Computed values

* CuPt2 in P3m1: DFT-LDA density of electronic states g(E) within roughly 0.4 eV on either side of the Fermi level 0.819 states/eV per atom
* WGe2 in I4/mmm, Sb substituting for W, 1 in 9: r2SCAN+SOC density of electronic states g(E) within roughly 0.4 eV on either side of the Fermi level 0.283 states/eV per atom
* TiSn2TaSe8 in C2/m, neutral Sn interstitial, 24-atom cell: SCAN+rVV10 density of electronic states g(E) within roughly 0.4 eV on either side of the Fermi level 0.341 states/eV per atom
* Rh2CaGe2 in I4/mmm: AM05 density of electronic states g(E) within roughly 0.4 eV on either side of the Fermi level 0.366 states/eV per atom
* Si7C in Cm, Ga substituting for C (site 2 of 2), 1 in 4: MS-B86bl density of electronic states g(E) within roughly 0.4 eV on either side of the Fermi level 0.139 states/eV per atom
* Pd2NiCoZr2Ge3 in Amm2: rSCAN density of electronic states g(E) within roughly 0.4 eV on either side of the Fermi level 0.586 states/eV per atom
* SnSi5C2Ge4 in P1, neutral tin-on-germanium antisite (Sn_Ge) (site 2 of 4), 24 atoms per supercell: DFT-LDA (remark: doubtful: the cells may differ in a second way, such as a distortion that only some of them made, so their differences needn't come from the stated change) density of electronic states g(E) within roughly 0.4 eV on either side of the Fermi level 0.206 states/eV per atom
* Sn2Au3Sb2 in C2/m, lithium on the gold site (Li_Au) (7-fold site), 1 out of 12: r2SCAN+SOC density of electronic states g(E) within roughly 0.4 eV on either side of the Fermi level 0.398 states/eV per atom
* AuPt3La4 in Pmm2, neutral platinum-on-lanthanum antisite (Pt_La) (next to 7 Pt), 32 atoms per supercell: DFT (PBEsol) density of electronic states g(E) within roughly 0.4 eV on either side of the Fermi level 0.702 states/eV per atom
* AuAg4Al in Cmmm, neutral Ag vacancy (site 1 of 2), 36-atom cell: DFT (PBEsol) density of electronic states g(E) within roughly 0.4 eV on either side of the Fermi level 0.301 states/eV per atom
* L12 Rh3Ta: r2SCAN meta-GGA density of electronic states g(E) within roughly 0.4 eV on either side of the Fermi level 0.574 states/eV per atom
* VCo3 in Pm-3m: HISS density of electronic states g(E) within roughly 0.4 eV on either side of the Fermi level 0.321 states/eV per atom
* A15 AuNb3, tungsten on the niobium site (W_Nb), 1 out of 24: DFT (PBEsol) density of electronic states g(E) within roughly 0.4 eV on either side of the Fermi level 1.154 states/eV per atom
* CuCo7Ta3Ti in P3m1, nickel on the cobalt site (Ni_Co) (next to 6 Co), 1 out of 21: r2SCAN meta-GGA (remark: doubtful) density of electronic states g(E) within roughly 0.4 eV on either side of the Fermi level 1.026 states/eV per atom, spin polarization P close to the Fermi level -6.18 %, total spin magnetic moment of the cell 30.61 μB, largest local magnetic moment (spin contribution) 1.637 μB
* ZnW8N9 in R3m, far pair: r2SCAN meta-GGA (remark: doubtful: the average over energy may be far from the value at the Fermi level itself, and can even change the other way) density of electronic states g(E) within roughly 0.4 eV on either side of the Fermi level 0.419 states/eV per atom
* ruthenium dioxide in P42/mnm, selenium on the oxygen site (Se_O), 1 out of 16: vdW-DF3-opt1 density of electronic states g(E) within roughly 0.4 eV on either side of the Fermi level 0.640 states/eV per atom
* TiAl3-type InPd3, lutetium on the palladium site (Lu_Pd) (site 1 of 2), 16.7% Lu substitution: r2SCAN meta-GGA density of electronic states g(E) within roughly 0.4 eV on either side of the Fermi level 0.382 states/eV per atom
* fcc platinum, substitutional iron (Fe_Pt), 1 out of 27: vdW-DF2 (remark: doubtful) density of electronic states g(E) within roughly 0.4 eV on either side of the Fermi level 1.607 states/eV per atom, total spin magnetic moment of the cell 6.439 μB
* TiMnAgS4 in Imma, neutral titanium-on-manganese antisite (Ti_Mn), 28 atoms per supercell: HSE06 hybrid DFT density of electronic states g(E) within roughly 0.4 eV on either side of the Fermi level 0.193 states/eV per atom, spin polarization P close to the Fermi level 10.07 %, total spin magnetic moment of the cell 4.804 μB, largest local magnetic moment (spin contribution) 4.116 μB
* ordered Zr0.25Ti0.75N in Cmmm, oxygen on the nitrogen site (O_N) (next to 5 Ti and 1 Zr), 25% O substitution: WC density of electronic states g(E) within roughly 0.4 eV on either side of the Fermi level 0.390 states/eV per atom
* W5Nb2Ta2 in Immm: DFT (PBEsol) density of electronic states g(E) within roughly 0.4 eV on either side of the Fermi level 0.632 states/eV per atom, mixing energy relative to Nb4W5 and Ta4W5 in the I4/mmm structure -0.981 meV atom⁻¹
* Pd2ZrSi2 in I4/mmm: r2SCAN+rVV10 density of electronic states g(E) within roughly 0.4 eV on either side of the Fermi level 0.479 states/eV per atom
* ZrFe2OsB2 in Cmmm: WC density of electronic states g(E) within roughly 0.4 eV on either side of the Fermi level 0.748 states/eV per atom, spin polarization P close to the Fermi level -31.96 %, largest local magnetic moment (spin contribution) 1.124 μB
* cupric oxide in P42/mmc, germanium on the oxygen site (Ge_O), 25% Ge substitution: vdW-DF3-opt1 density of electronic states g(E) within roughly 0.4 eV on either side of the Fermi level 0.138 states/eV per atom
* CuRu4Ta3 in Pmmm, neutral vacancy on the ruthenium sublattice (V_Ru) (next to 6 Ru and 8 Ta), 32 atoms per supercell: HSE06 hybrid DFT density of electronic states g(E) within roughly 0.4 eV on either side of the Fermi level 0.231 states/eV per atom
* Pt3S4 in Pm-3n: r2SCAN-L density of electronic states g(E) within roughly 0.4 eV on either side of the Fermi level 1.131 states/eV per atom
* Ta2LaKO6 in Fm-3m, fluorine on the oxygen site (F_O), 16.7% F substitution: LAK density of electronic states g(E) within roughly 0.4 eV on either side of the Fermi level 0.339 states/eV per atom
* BiPd12Sc2Sb in I4/mmm: SOGGA density of electronic states g(E) within roughly 0.4 eV on either side of the Fermi level 0.400 states/eV per atom, mixing energy relative to ScPd6Sb and ScPd6Bi in the P4/mmm structure 0.541 meV atom⁻¹
* Ni7Sc3B2 in C2/m: DFT (PBEsol) density of electronic states g(E) within roughly 0.4 eV on either side of the Fermi level 0.590 states/eV per atom
* Zr2HfB6 in P-31m: r2SCAN+SOC density of electronic states g(E) within roughly 0.4 eV on either side of the Fermi level 0.094 states/eV per atom
* Hf3Ge2 in P4/mbm, Co substituting for Hf (6-fold site), 16.7% Co: HSE06 hybrid DFT density of electronic states g(E) within roughly 0.4 eV on either side of the Fermi level 0.332 states/eV per atom
* Pt4La2GeSi3 in P-4m2, neutral lanthanum-on-platinum antisite (La_Pt) (site 1 of 3), 30 atoms per supercell: optB88-vdW density of electronic states g(E) within roughly 0.4 eV on either side of the Fermi level 0.446 states/eV per atom